Calculated properties

Within r2SCAN, the Mössbauer hyperfine parameters of 121Sb in Ce$_{3}$Cu$_{3}$Sb$_{4}$ (I-43d) is found to have an eQV_zz(Sb) of 7.85 mm/s, an electric field gradient V$_{zz}$ at Sb of -17.9 ×10²¹ V/m² and an EFG asymmetry parameter η at the Sb site of 0.01. Within r²SCAN+rVV10, the Mössbauer hyperfine parameters of 121Sb in Ba$_{2}$FeSbSe$_{5}$ (Pnma) is found to have an eQV_zz(Sb) of 7.69 mm/s, an electric field gradient V$_{zz}$ at Sb of -17.5 ×10²¹ V/m² and an EFG asymmetry parameter η at the Sb site of 0.30. The Mössbauer hyperfine parameters of 121Sb in Sr$_{4}$NiSb$_{3}$O$_{12}$ (Im-3m) was studied in r2SCAN, where its eQV_zz(Sb) equals 7.80 mm/s, its electric field gradient V$_{zz}$ at Sb equals -17.8 ×10²¹ V/m² and its EFG asymmetry parameter η at the Sb site equals 0.00.